{"compound": "RbMg4PAs2", "space_group": "P4/mmm", "method": "r2SCAN meta-GGA", "ΔHf [eV atom⁻¹]": -0.8}
{"compound": "BaCuGe3", "space_group": "No. 107", "method": "DFT (PBEsol)", "ΔHf [eV atom⁻¹]": -0.4}
{"compound": "LaIrGe2Sn", "space_group": "I4mm", "method": "PET-OMat-S (machine-learned potential)", "mean atomic volume [Å^3/atom]": 22}
{"compound": "NiCuIn", "space_group": "No. 74", "method": "r2SCAN meta-GGA", "ΔHf [eV atom⁻¹]": 0.0}
{"compound": "ZrHf2Ru", "space_group": "No. 99", "system": "on the lattice of ZrTa2Ru", "method": "DFT (PBEsol)", "near-Fermi-level density of states (DOS, window half-width ≈ 0.2 eV) [states/eV per atom]": 1.009, "Fermi velocity averaged over the Fermi surface [10⁵ m/s]": 4.028, "Drude plasma energy ħω_p averaged over directions [eV]": 5.558, "ħω_p,ab [eV]": 5.922, "free-carrier plasma energy in the c direction [eV]": 4.745, "direction-averaged ρλ [10⁻¹⁶ Ω m²]": 7.607}
{"compound": "Be2HgZnTe4", "space_group": "No. 8", "method": "DFT (PBEsol)", "bulk modulus B0 [GPa]": 51}
{"compound": "NaIrSe2", "space_group": "No. 166", "method": "WC", "directional harmonic mean hole mass ⟨1/mh*⟩⁻¹ [mₑ]": 0.957}
{"compound": "HgZn3Te4", "space_group": "P3m1", "method": "PET-OMAD-S (machine-learned potential)", "softest optical mode frequency at q = 0 (negative if unstable) [1/cm]": 21.60}
{"compound": "FeNiSb", "space_group": "No. 189", "method": "PBEsol+DMFT", "remark": "not the ground state", "largest persistent d-electron local moment in the paramagnet [μ_B]": 2.165, "max. d-shell μ_inst [μ_B]": 2.502}
{"compound": "PdCuAsO", "space_group": "No. 129", "method": "r2SCAN+SOC", "near-Fermi-level density of states (DOS, window half-width ≈ 0.2 eV) [states/eV per atom]": 0.534}
{"compound": "LiSi2As3", "space_group": "No. 44", "system": "on the lattice of LiSi2P3", "method": "r2SCAN meta-GGA", "mean distance to the closest neighbouring atom [Å]": 2.278, "mean bond length between the As site and its 4 nearest neighbours [Å]": 2.313}
{"compound": "MgY2HfO6", "space_group": "No. 148", "method": "DFT-LDA", "directional harmonic mean hole mass ⟨1/mh*⟩⁻¹ [mₑ]": 1.310, "VRH shear modulus G [GPa]": 73.32, "VRH-averaged elastic modulus E [GPa]": 183.7, "C11 [GPa]": 341.3, "C12 [GPa]": 136.5}
{"compound": "Sr4SbPBr2", "space_group": "No. 119", "system": "at 2 GPa", "method": "mBEEF", "mean atomic volume [Å^3/atom]": 33}
{"compound": "Ca2Mn3As2O2", "space_group": "No. 119", "method": "SOGGA", "net spin moment [μB/atom]": 0.4}
{"compound": "Ga3BP4", "space_group": "P-4m2", "method": "GFN1-xTB (tight binding)", "remark": "without LO-TO splitting", "highest phonon wavenumber at q = 0 (without LO–TO splitting) [1/cm]": 575}
{"compound": "KYSe2", "space_group": "No. 12", "method": "r2SCAN+D3(BJ)", "theoretical energy band gap [eV]": 2.4}
{"compound": "CsLaTe2", "space_group": "No. 160", "method": "DFT (PBEsol)", "mean atomic volume [Å^3/atom]": 42}
{"compound": "InAl3As2Sb2", "space_group": "No. 160", "system": "at 6 GPa", "method": "HSE06 hybrid DFT", "cell length a [Å]": 4.147, "c [Å]": 40.72, "ρ_calc [g/cm^3]": 4.839, "mean distance to the closest neighbouring atom [Å]": 2.501, "shortest As–neighbor distance in the first coordination shell [Å]": 2.391, "distance from arsenic to the furthest atom in its first coordination sphere [Å]": 2.584}
{"compound": "InGa3Al2As6", "space_group": "No. 25", "system": "on the lattice of InGa3Al2P6", "method": "DFT (PBEsol)", "theoretical minimum direct band gap [eV]": 0.909}
{"compound": "Ta2MoO8", "space_group": "No. 35", "system": "on the lattice of V2MoO8", "method": "HSE06+BSE", "exciton binding energy (lowest direct state) [eV]": 0.620}
{"compound": "Fr3CsPt2H4", "space_group": "No. 38", "system": "+3% biaxial strain in the (100) plane", "method": "HISS", "theoretical energy band gap [eV]": 2.2}
{"compound": "Heusler FeCo2Ga", "system": "-1.5% uniaxial strain along [111]", "method": "r2SCAN meta-GGA", "softest optical mode frequency at q = 0 (negative if unstable) [1/cm]": 225.3}
{"compound": "CMn2", "space_group": "No. 164", "system": "on the lattice of CV2", "method": "r2SCAN meta-GGA", "theoretical energy band gap [eV]": 0.0}
{"compound": "Rb2MoO2S2", "space_group": "No. 15", "method": "DFT (PBEsol)", "remark": "without LO-TO splitting", "highest phonon wavenumber at q = 0 (without LO–TO splitting) [1/cm]": 871}